First-principles data

With r2SCAN+rVV10, we obtain for SrTh13RuS13 [No. 123] a ρ_calc of 9.15 g/cm3, an energy relative to competing phases of 26 meV/atom, an E_coh of 6.65 eV per atom and a D(EF) of 0.63 per eV per atom.

Calculations on Cs2Sb3As3Te [P-1] with r2SCAN+rVV10 yield a ρ_calc of 4.63 g/cm3, an energy relative to competing phases of 96 meV/atom and an E_coh of 2.75 eV per atom.

With r2SCAN, we obtain for Na2TaW5N8 [No. 156] a ρ_calc of 12.40 g/cm3, an energy relative to competing phases of 19 meV/atom, an E_coh of 6.20 eV per atom and a D(EF) of 0.17 per eV per atom.

Calculations on WB2 [No. 166] with PBEsol yield a ρ_calc of 12.37 g/cm3, an energy relative to competing phases of 9 meV/atom and a D(EF) of 0.29 per eV per atom. As measured, WB2 (hexagonal) has a density of 12.75 g/cm³.